DFT results

F on O's site in amorphous In-Ga-Zn oxide (In:Ga:Zn = 2:1:3) (at an O site originally bonded to Zn at 1.88 Å, Zn at 1.92 Å, In at 2.04 Å) was studied in DD-PBE0 (remark: a learned potential made the glass; not checked against measurements; one site in one model; one of its charges may have a lower form; includes a lasting rearrangement of the glass), where its transition level below conduction band (+1/-1) equals -0.46 eV.
Within HSE06, missing oxygen atom in amorphous In-Ta oxide with an In-to-Ta atomic ratio of 5:1 (mean over 3 sampled sites, local environment of O: 2 In + 1 Ta) (remark: a learned potential made the glass; not checked against measurements; the RPA puts such levels lower in energy; single trapped electrons weren't searched, and may be lower in hybrids; at some sites another trap is over 1 eV lower) is found to have a transition level below conduction band (+2/0, with both charges kept at one site) of -0.24 eV.
V_O in a-In-Ga-Zn-O (In:Ga:Zn = 2:1:2) (161-atom supercell, sample 1) was studied in HSE06 (remark: a learned potential made the glass; not checked against measurements; the RPA puts such levels lower in energy), where its transition level below conduction band (+2/0, between each charge's most stable site) equals -0.62 eV.
interstitial O in amorphous In-Ga-Zn oxide (In:Ga:Zn = 3:1:1) (at a site where it rests at charge 0 as a peroxide ion, with O bonded to Zn at 2.00 Å, In at 2.19 Å, In at 2.21 Å, and O bonded to In at 2.33 Å, In at 2.42 Å, Zn at 2.50 Å, In at 2.55 Å) was studied in HISS (remark: a learned potential made the glass; not checked against measurements, and a related check on crystals missed; a single hole may be bound too weakly; one site in one model; includes a lasting rearrangement of the glass), where its transition level below conduction band (-1/-2) equals 1.32 eV and its transition level above valence band (-1/-2) equals 1.69 eV.
Within DD-PBE0, interstitial H in amorphous Sn-Zn-O with an Sn/Zn atomic ratio of 1/2 (154-atom supercell, sample 4) (remark: a learned potential made the glass; not checked against measurements) is found to have a transition level below conduction band (+1/-1, between each charge's most stable site, counting only the hydride at -1) of -0.58 eV and a transition level below conduction band (+1/-1, between each charge's most stable site) of -0.28 eV.
interstitial O in a-InGaZnO$_{4}$ at a reduced density of 5.53 g/cm³ (at a site where it rests at charge 0 as a peroxide ion, with O bonded to Zn at 2.00 Å, In at 2.16 Å, and O bonded to Zn at 2.06 Å, Zn at 2.11 Å, In at 2.28 Å) was studied in HSE06 (remark: a learned potential made the glass; not checked against measurements, and a related check on crystals missed; a single hole may be bound too weakly; one site in one model), where its transition level below conduction band (0/-1) equals 0.50 eV and its transition level above valence band (0/-1) equals 2.07 eV.
O-site F in amorphous Ga-Zn mixed oxide ([Ga]:[Zn] = 5:1) (O site originally coordinated by three Ga atoms at 1.82, 1.84 and 1.95 Å) was studied in HISS (remark: a learned potential made the glass; not checked against measurements; one site in one model; one of its charges may have a lower form; may include the glass's own relaxation; the ion has left its site, so it's more like an interstitial near a neutral vacancy; includes a lasting rearrangement of the glass), where its transition level below conduction band (+1/-1) equals 0.07 eV.
A Mg interstitial defect in ferroelectric LiNbO$_{3}$ was studied in DD-RSH-CAM (remark: a lower state may be missing; the guest may have taken a host atom's site; this method missed its lab check), where its transition level below conduction band (+2/+1) equals 0.94 eV.
Within HSE06, missing oxygen atom in amorphous In-Ga oxide with an In-to-Ga atomic ratio of 1:1 (mean over 4 sampled sites, local environment of O: 2 In + 1 Ga) (remark: a learned potential made the glass; not checked against measurements; the RPA puts such levels lower in energy; some of its traps are shallow in r2SCAN, and may ionise in a larger cell) is found to have a transition level below conduction band (+2/0) of 0.03 eV, a transition level below conduction band (+2/0, after any downhill hop at each charge) of 0.18 eV and a transition level below conduction band (+2/0, with both charges kept at one site) of 0.24 eV.
self-trapped holes (a peroxide at charge +2) in amorphous Ga-Zn oxide (Ga:Zn = 1:5) (on atoms up to a few Å from an O site at the VB top, whose original bonds to Zn measured 1.90, 1.98, 1.98 and 2.01 Å) was studied in DD-PBE0 (remark: a learned potential made the glass; not checked against measurements, and a related check on crystals missed; a single hole may be bound too weakly; one site in one model; includes a lasting rearrangement of the glass), where its transition level below conduction band (+2/+1) equals 1.65 eV, its transition level below conduction band (+1/0) equals 2.73 eV, its transition level above valence band (+2/+1) equals 1.96 eV and its transition level above valence band (+1/0) equals 0.87 eV.
Within HSE06 (relaxed in HSE06), interstitial O in amorphous In-Ga-O with an In/Ga atomic ratio of 1/5 (at a site where it relaxes in charge state 0 to a peroxide ion, with O–Ga bonds of 2.00 and 2.09 Å on one O and 1.87 and 1.99 Å on the other) (remark: a learned potential made the glass; not checked against measurements, and a related check on crystals missed; one site in one model; includes a lasting rearrangement of the glass) is found to have a transition level below conduction band (0/-1) of 0.83 eV, a transition level above valence band (0/-2) of 1.84 eV and a transition level above valence band (0/-1) of 2.40 eV.
interstitial H in amorphous Sn-Zn-O with an Sn/Zn atomic ratio of 2/1 (site-averaged) was studied in DD-PBE0 (remark: a learned potential made the glass; not checked against measurements; some of its traps are shallow in r2SCAN, and may ionise in a larger cell), where its transition level below conduction band (+1/-1) equals -0.37 eV and its transition level below conduction band (+1/-1, after any downhill hop at each charge) equals -0.42 eV.
Within HSE06 (relaxed in HSE06), interstitial H in amorphous In2O3 (in cells of 150 atoms) (averaged over samples) (remark: a learned potential made the glass; not checked against measurements; the RPA puts such levels lower in energy; some of its traps are shallow in r2SCAN, and may ionise in a larger cell) is found to have a transition level below conduction band (+1/-1, between each charge's most stable site) of -1.13 eV.
interstitial H in amorphous In-Sn oxide (In:Sn = 9:1) (153-atom sample no. 3) was studied in HSE06 (remark: a learned potential made the glass; not checked against measurements; the RPA puts such levels lower in energy), where its transition level below conduction band (+1/-1, between each charge's most stable site, counting only the hydride at -1) equals -1.37 eV and its transition level below conduction band (+1/-1, between each charge's most stable site) equals -1.12 eV.
hydrogen interstitial (H_i) in a-In-Hf-Zn-O with In:Hf:Zn = 3:1:2 (site-averaged) was studied in HSE06 (remark: a learned potential made the glass; not checked against measurements; the RPA puts such levels lower in energy; some of its traps are shallow in r2SCAN, and may ionise in a larger cell), where its transition level below conduction band (+1/-1) equals -0.43 eV and its transition level below conduction band (+1/-1, after any downhill hop at each charge) equals -0.43 eV.
Within HSE06 (relaxed in HSE06), the chlorine-on-oxygen substitutional defect in amorphous indium-gallium-zinc oxide (In:Ga:Zn molar ratio of 1:3:2) (original O-site coordination: 1 Ga + 2 In at 1.85, 2.09 and 2.09 Å, respectively) (remark: a learned potential made the glass; not checked against measurements; one site in one model; one of its charges may have a lower form) is found to have a transition level below conduction band (+1/-1) of -0.26 eV.